Simulation summary

Crystal; Space group; Case; Method; Remark; Result
the reaction HfCpCl3(g) + 2 SiH3Cl(g) → HfSi(s) + 1/2 CpH(g) + SiCl2(g) + 5/4 C2H4(g) + 3 HCl(g); -; -; optB88-vdW//rev-vdW-DF2; this method missed its lab check, putting depositions too far uphill; "electronic reaction energy ΔEr 5.38 eV; Gibbs free energy of reaction at 200 °C and 1 bar partial pressure of each gas 3.63 eV; Gibbs free energy of reaction at 300 °C and 1 bar partial pressure of each gas 3.26 eV; Gibbs free energy of reaction at 400 °C and 1 bar partial pressure of each gas 2.89 eV"
single chromium adatom on the silicon (100)-(2×1) surface with one hydrogen atom bonded to every dimer atom; -; -; transition-state theory on HSE06//r²SCAN+rVV10 with r²SCAN+rVV10's prefactor; "the same calculation in r2SCAN+rVV10 missed its lab check on barriers; the adatom is metastable, as it's lower once it enters or rearranges the surface; it lies within the top layers, so is no ordinary adatom; may depend on the cell and k-mesh"; "k_hop per path along the easiest direction (T = 25 °C) 6.6e+09 s⁻¹; k_hop per path along the easiest direction (T = 100 °C) 2.4e+10 s⁻¹; k_hop per path along the easiest direction (T = 250 °C) 1.1e+11 s⁻¹"
gold dialuminide (AuAl2); Fm-3m, No. 225; Ru substitutional on Al (RuAl); r²SCAN; not checked against measurements; heat of solution of ruthenium (references: bulk Ru and bulk Al) 2.20 eV
amorphous InGaO_x (In/Ga = 1/2); -; "Ga atom (bonded to 4 O; 3.07 Å from the defect) at interstitial H (charge +1; as a hydroxyl; nearest metals Ga at 2.4 Å, In at 2.8 Å, Ga at 2.8 Å, In at 3.0 Å and Ga at 3.1 Å)"; LAK on r²SCAN geometries; "such values missed their lab check; a learned potential made the glass"; ⁷¹Ga NMR quadrupolar coupling parameter C_Q -11.3 MHz
4H-carborundum; P63mc, No. 186; Al-C pair (AlSi–CSi), 4H polytype, charge -1, on the Si site with 4 C at 1.88 to 1.89 Å, atom: Al with 4 C at 1.97 to 2.01 Å, part of the defect; r²SCAN; -; ground-state q_Bader(Al) 2.29 e
pristine iridium (111) substrate; -; "O atom (in CO; bonded to C) of the adsorbed product of the step W(CO)6 → W(CO)5* + CO*, coverage 0.98 per nm²"; r²SCAN on r²SCAN+rVV10 geometries; the product may have lower forms; "Bader atomic charge q(O) in the electronic ground state -1.11 e; O Bader charge (core-hole state, incl. hole charge) -0.69 e; gain in QTAIM electron population of the adsorbate due to the core hole (exaggerates the charge transfer) 0.98"
dysprosium(III) oxide (Dy2O3); Ia-3, No. 206; Cl interstitial defect (Cl_i); G₀W₀@r²SCAN + r²SCAN relaxation energies; "a lower state may be missing; the guest may have taken a host atom's site; a charge may not be stable; the host's gap may be too narrow; not converged with the cell's size; not checked against measurements; 4f levels left out"; E(+/0) - E_VBM 1.68 eV
gaseous InMe(dmp); -; name: (3-dimethylaminopropyl)(methyl)indium; binary-encounter-Bethe (BEB) theory on G0W0 levels//ωB97X-D3(BJ); not checked against measurements; "total ionization cross section at an incident electron energy of 8 eV 0.537 Å²; total ionization cross section at an incident electron energy of 10 eV 1.43 Å²; total ionization cross section at an incident electron energy of 12 eV 2.50 Å²; total ionization cross section at an incident electron energy of 15 eV 5.18 Å²; total ionization cross section at an incident electron energy of 20 eV 10.5 Å²; total ionization cross section at an incident electron energy of 30 eV 18.3 Å²"
amorphous GaZnO_x (Ga/Zn = 2/1); -; "O atom (bonded to 3 Ga; 3.66 Å from the defect) at an O vacancy holding two H (charge +2; as one H on metal and a hydroxyl; the missing O was bonded to 2 Ga and 2 Zn; nearest metals Ga at 1.7 Å, Ga at 2.3 Å, Zn at 2.4 Å, Zn at 2.5 Å and Ga at 3.5 Å)"; r²SCAN; "not checked against measurements; a learned potential made the glass; without the cell's charged background, about 0.2 eV higher per unit of positive charge; with the core hole its sign may differ"; "ΔEB(O 1s, initial state) with respect to the pristine-film O average 0.80 eV; O 1s binding energy shift without final-state effects, relative to the same atom in the absence of the defect 0.12 eV"
HfZrO4; P21; Rh on Zr's site, an ordered alloy; r²SCAN with HSE06 band edges; "less sure for a partly filled d or f shell; the host's gap may be too narrow"; "E(2+/+) - E_VBM 0.80 eV; E_CBM - E(2+/+) 4.91 eV; E(+/0) - E_VBM 1.34 eV; E_CBM - E(+/0) 4.37 eV; E(0/-) - E_VBM 2.08 eV; E_CBM - E(0/-) 3.63 eV"
pristine (110) face of NiAl; -; ordered monolayer of the thiol C6H6S (R-SH → RS* + ½ H2, R = phenyl), 3.46 molecules per nm², 2 per cell; rev-vdW-DF2; this kind of calculation missed its lab check; monolayer thickness d between the uppermost atoms of the uncoated substrate and of the molecules, neglecting H 4.9 Å
Zr substituting for one Ni atom 3.4 Å beneath the (100) surface of ferromagnetic Ni; -; -; RPBE on rescaled rev-vdW-DF2 geometries; the same calculation in rev-vdW-DF2 missed its lab check on pure metals; "Zr-for-Ni substitutional energy E_subst (reference states: pure solid Zr, pure ferromagnetic solid Ni) -0.88 eV; seg. energy (ref. like site at depth 5.2 Å, negative favors this site) 0.00 eV"
a rearranged form of bare C54-TiSi2(001), after adsorbing 11.5 I per nm²; -; 1.57 nm² cell; r²SCAN+rVV10; a rebuilt layer, which a real surface needn't reach; "average Bader charge before modification on lifted surface Si bonded to 3 added I -0.46 e; final mean Bader charge on lifted surface Si with 3 bonds to added I 1.19 e"
Ta2AlC; P63/mmc; Mn migration by the interstitial mechanism; RPBE on r²SCAN geometries; -; m_Mn, lowest-energy state 2.03 μB
elemental ruthenium (Ru); P63/mmc, No. 194; S randomly substituted for Ru, 12.0 per 100 lattice sites, atoms at rest, averaged over directions; r²SCAN + Kubo-Greenwood on PBEsol geometries; many defects may have changed form on relaxing; "residual (zero-temperature) resistivity 74.2 μΩ-cm; residual resistivity per unit defect concentration 6.2 μΩ cm per % of sites"
thermal ALD of CuAl2 on Al/Cu-terminated θ-CuAl2(101) from Cu(hfac)(cod), then Al(N(CH3)2)3, then H2; -; doses: 10 Pa for 2 s then 100 Pa for 10 s then 100 Pa for 10 s, with 5 s purges, cod: 1,5-cyclooctadiene, hfac: hexafluoroacetylacetonate; a mean-field microkinetic model on rev-vdW-DF2 (worse than guessing on published processes); "this model missed its lab check; the precursor already loosens a ligand as it lands; the model has no sink for the precursor's carbon, so any that stays limits growth; saturation is unsure, as dense layers rebuild the surface; no growth of CuAl2, with solid AlF3 favoured; that may be false, as this functional puts deposition too far uphill"; "net Al deposition per ALD cycle at 100 °C 0.00 atoms/nm²; net Cu deposition per ALD cycle at 100 °C 0.00 atoms/nm²"
aqueous oxidation of the Ge-Ge bond of Ge(OH)2-Ge on an edge of a ten-atom cage cut from germanium and capped with H, as on a (100) face (a cluster model of germanium) by H2O2; -; 3 further explicit waters, etchant at 1 mol/L, one-step oxidation; ωB97M-V/SMD//B3LYP-D4; "this method missed its lab check; ωB97M-V's barriers for Ge and SiGe are far above those from measured etch rates"; "overall free-energy barrier ΔG‡ (25 °C, largest climb from the reactants or any earlier minimum) 131.0 kJ mol⁻¹; lg(k/s⁻¹) per bond from Eyring theory at 25 °C and c(etchant) = 1 mol/L -10.2; decimal logarithm of the second-order Eyring rate coefficient per bond in dm³ mol⁻¹ s⁻¹ at 25 °C and infinite dilution -10.2"
NH-terminated TiN(111) (1 ML of NH on the sites of the next N layer); -; "Al atom (in C2H6Al; bonded to 2 C, and to 2 N of the surface) of the adsorbed product of the step N-H* + AlMe3 → N-AlMe2* + CH4, coverage 1.08 per nm²"; r²SCAN+rVV10; "an idealized termination; the product may have lower forms"; "shortest Al-C bond distance 2.00 Å; longest Al–C bond length 2.01 Å; shortest Al(adsorbate)–N(surface) bond length 1.91 Å; length of the longest bond from aluminum to surface nitrogen 2.03 Å; height h above the top non-H atom of the adsorbate-free slab 1.5 Å"
α-gallium mononitride; -; B-Ca pair (BGa–CaGa), charge -1, atom: N with 1 B at 1.46 Å, 2 Ga at 1.94 Å and 1 Ca at 2.28 Å, 1.5 Å from the defect; HSE06 ΔSCF on r²SCAN geometries; such values missed their lab check; N 1s core-electron binding energy shift (ΔCEBE) relative to the pristine lattice -0.71 eV
OH-terminated α-cristobalite SiO2(101) with 4.9 single Si-OH groups per nm²; -; loss peak (mostly the antisymmetric deformation of CH3 bonded to Si) in the infrared difference spectrum (after less before, reacting groups only, field normal to the surface, 20 cm-1 line width) of the step O-SiMe3* + WF6 → O-WF5* + SiMe3F (earlier: SiMe3(NMe2) binds at O-H and loses NMe2 as HNMe2), 1.6 nm² cell; r²SCAN+rVV10; "such values missed their lab check in r2SCAN+rVV10; the product may have lower forms"; harmonic vibrational frequency 1464 cm⁻¹
amorphous InZnO_x (In/Zn = 5/1); -; "12 O atoms (those within 4 Å of the defect) at an O vacancy holding one H (charge -1; as H on metal; the missing O was bonded to 3 In; nearest metals In at 1.9 Å, In at 2.0 Å, In at 3.4 Å, In at 3.5 Å and Zn at 3.5 Å)"; r²SCAN; "not checked against measurements; a learned potential made the glass; it may ionize in a larger cell; metals trap two of the electrons, and in HSE06 such forms are almost never as stable as charge +1; without the cell's charged background, about 0.2 eV higher per unit of positive charge"; initial-state contribution to the mean oxygen 1s binding-energy shift from the same atoms in the absence of the defect -0.14 eV
single Ru adatom on Cu(100) with 0.25 ML Sb substituted into the top layer; -; -; RPBE; "not checked against measurements; the search for paths was incomplete; a lower route may have been missed; the adatom is metastable, as it's lower once it enters or rearranges the surface; it may sink or react before it hops; the added element's arrangement is assumed"; adatom–surface atom exchange barrier, Eex 0.102 eV
amorphous form of InGaZnO4; -; "O atom (bonded to 1 In, 2 Ga and 1 Zn; 3.23 Å from the defect) at an O vacancy with one H 2.3 Å away (charge +1; as H on metal; the missing O was bonded to 1 In, 1 Ga and 2 Zn; the metals nearest to the vacant site are Ga at 2.0 Å, Zn at 2.2 Å, Zn at 2.4 Å, In at 3.0 Å and Ga at 3.1 Å)"; r²SCAN; "such values missed their lab check; a learned potential made the glass"; "oxygen-17 quadrupolar coupling C_Q -2.60 MHz; η (EFG) 0.33"
the reaction Si2Cl6* → 2 SiCl3* on Ni-terminated δ-Ni2Si(100) (axes b < a < c) precovered with 3.8 CO per nm²; -; 1.05 nm² cell; rev-vdW-DF2; "this method missed its lab check on clean surfaces' barriers; the layer rearranges into a higher form than its reference, and a lower one may exist; DFT didn't follow the whole path; it binds differently on the clean surface; the clean surface's value is doubtful"; transition-state energy relative to that on the clean surface, both referenced to the gas phase 1.37 eV
the aqueous cleavage of the Si-O bond of Si(OH)3-OH by water (helped by NH4⁺); -; 3 further explicit waters, etchant at 1 mol/L, associative path; ωB97M-V/SMD//B3LYP-D4; this method missed its lab check; "gas-phase electronic contribution to the activation free energy at 25 °C 1.7 kJ mol⁻¹; contribution of implicit solvation to the free energy of activation at 25 °C 11.9 kJ mol⁻¹; ΔZPVE term in ΔG‡ (25 °C) 18.4 kJ mol⁻¹; thermal enthalpy contribution to ΔG‡ at 25 °C -7.0 kJ mol⁻¹; entropic contribution (−TΔS‡) to the Gibbs free energy of activation at 25 °C 66.1 kJ mol⁻¹"
RuSi; Pm-3m; Au on Ru's site, rich limits set by the pure elements or spontaneous vacancies, ignoring other compounds; optB86b-vdW on r²SCAN geometries; "not checked against measurements; may not be converged with the cell's size"; "solution energy of Au under Ru-rich conditions, relative to bulk Au 2.89 eV; solution energy of Au under Si-rich conditions, relative to bulk Au 2.29 eV"
Cu on the Si site at the (111) twin boundary in MnP-type NiSi; -; 0.88 solute atoms per nm²; PBEsol; "not checked against measurements; the solute's site lies off the boundary plane"; lowest segregation energy relative to the same kind of site in bulk NiSi (negative if bound) -0.02 eV
tungstenite (tungsten(IV) sulfide); P63/mmc, No. 194; C substitutional on S (CS), 2H polytype, at the measured lattice, charge -2, C3v symmetry; RPBE; -; average distance between the defect C atom and 3 neighboring W atoms 2.041 Å
gaseous YH(tBu)2; -; name: bis(tert-butyl)hydridoyttrium; binary-encounter-Bethe (BEB) theory on Hartree-Fock orbitals with an ωB97M-V threshold; not checked against measurements; "electron-impact ionisation rate coefficient for Maxwellian electrons at kT = 2 eV 1.4e-15 m³/s; electron-impact ionisation rate coefficient for Maxwellian electrons at kT = 3 eV 8.3e-15 m³/s; electron-impact ionisation rate coefficient for Maxwellian electrons at kT = 5 eV 4.4e-14 m³/s; electron-impact ionisation rate coefficient for Maxwellian electrons at kT = 10 eV 2e-13 m³/s"
molybdenum (100) (clean starting surface, added nitrogen coverage 15.2 nm⁻²); -; recoil ejection of N from the surface, kick along the outward normal to the N atom, which has 3 N-Mo bonds to the surface and is outermost, 0.79 nm² cell at 0 K, one trajectory after a recoil of 8.299 eV; r²SCAN molecular dynamics; -; "ΔPE at 5.23 fs 1.86 eV; ΔPE at 11.76 fs 5.06 eV; ΔPE at 21.47 fs 6.75 eV; ΔPE at 32.94 fs 7.34 eV; ΔPE at 52.46 fs 7.64 eV"
Me-amd⁻ formation by DEA to gaseous TaCl4(Me-amd), with TaCl4 as the neutral co-fragment; -; Me-amd: N,N'-dimethylacetamidinato; ωB97M-V//ωB97X-D3(BJ); not checked against measurements; thermodynamic threshold (T = 0 K) 2.32 eV
pristine (100) face of TiC; -; ordered monolayer of the thiol C8H18S (R-SH → RS* + ½ H2, R = octyl), 3.57 molecules per nm², 1 per cell; rev-vdW-DF2; not checked against measurements; "reaction energy per molecule relative to the uncoated surface and gas-phase molecules (negative = favorable) -1.53 eV; area-normalised energy of reaction between the uncoated substrate and the vapour (negative when exothermic) -5.5 eV/nm²; bare-surface work function Φ0 4.68 eV"